DFT results

According to HSE06, CuMgGe2O6 (C2/c) has a theoretical minimum direct energy gap of 3.58 eV.
According to r2SCAN+U+rVV10, Cl$_{4}$CsI$_{3}$Mo$_{3}$ (P$\bar{3}$1c, trigonal) has a theoretical minimum direct energy gap of 2.67 eV, a theoretical band-gap energy (incl. SOC) of 2.47 eV and a theoretical smallest same-k valence-to-conduction gap with SOC of 2.47 eV.